compound  case  theory  remark  result
interstitial F at the metastable form of the coincidence interface of Al3Sc(111) with N-terminated wurtzite AlN(000-1)  one solute atom per 1.16 nm², with AlN strained 3.2% and 3.2% to fit a 4:13 surface-cell match at 13.9° rotation  PBEsol  the same calculation in r2SCAN missed its lab check; an idealized interface, with no sites tried inside the AlN; the clean interface may be only metastable; the conductor would break within itself first; the fracture surfaces are metastable; includes a transfer of charge that parted faces wouldn't have  change in ideal work of separation per segregant atom, Rice-Wang thermodynamic model, segregant on the AlN fracture surface (negative if embrittling) 1.83 eV
tetragonal MoSi2(110)/bcc Ta(110) coincidence interface with C substituting for Si  one solute atom per 1.06 nm², with Ta strained 1.4% and -3.1% to fit a 3:7 surface-cell match at 24.7° rotation  RPBE  the same calculation in r2SCAN missed its lab check; an idealized interface, with no sites tried inside the Ta; the conductor would break within itself first  change in ideal work of separation per segregant atom, Rice-Wang thermodynamic model, segregant on the MoSi2 fracture surface (negative if embrittling) 0.25 eV
Al at the coincidence interface of Ir(111) with Ti(0001)  one solute atom per 1.02 nm², matched at 16:13 surface cells, rotated by 13.9°, Ti strained by 2.7% and 2.7%  RPBE  the same calculation in r2SCAN missed its lab check; an idealized interface, with no sites tried inside the Ti; the interface's composition is only metastable; a lower structure may exist; the conductor would break within itself first  Rice-Wang change in work of separation per solute atom, solute on the Ti fracture surface (negative if embrittling) 1.64 eV
Ti at the coherent interface of Rh(111) with Ru(0001)  one solute atom per 0.75 nm², matched at 1:1 surface cells, rotated by 0°, Ru strained by -0.6% and -0.6%  RPBE  the same calculation in r2SCAN missed its lab check; an idealized interface, with no sites tried inside the Ru; the conductor would break within itself first  Rice-Wang change in work of separation per solute atom, solute on the Rh fracture surface (negative if embrittling) -0.50 eV